the •Ga≡N3 defect near the interface of SiO₂ on polar-face GaN (0.7 Å into the GaN from interface 1, the Ga face, (0001), of GaN against SiO2, total charge 0, reaction: Ga• + H2S → Ga-SH + H) was studied in HSE06 + transition-state theory with a kT/h prefactor (remark: one path at one site in one model; the dangling bond's spin starts on another atom; a route with other bond changes is lower; the released atom ends up bonded, not free; not checked against measurements), where its log10 of the ZPE-corrected forward rate constant in s⁻¹ at 125 °C equals -6.9, its log10 of the ZPE-corrected forward rate constant in s⁻¹ at 400 °C equals 1.4, its log10 of the reverse-reaction rate per second with zero-point vibrational energy correction, 125 °C equals 2.2 and its log10 of the reverse-reaction rate per second with zero-point vibrational energy correction, 400 °C equals 6.8.
Within RPBE + transition-state theory with a kT/h prefactor, a regular Hf-O bond near the interface of HfO₂-covered Ge(001) (1.8 Å into the amorphous HfO2 from interface 1, the upper (001) face of Ge against HfO2, total charge 0, reaction: among the atoms of Hf-O + H2O, a step that breaks Ge-Ge, O-Hf, O-Hf, Hf-O and O-H and forms Ge-O, Hf-O, Hf-O and O-H) (remark: one path at one site in one model; a more direct path may be much lower; an end point may not be fully relaxed; the path dips below its start; r2SCAN's zero-point terms may not suit the hybrids; not checked against measurements) is found to have a log10 of the ZPE-corrected forward rate constant in s⁻¹ at 125 °C of -6.6 and a log10 of the ZPE-corrected forward rate constant in s⁻¹ at 400 °C of 1.6.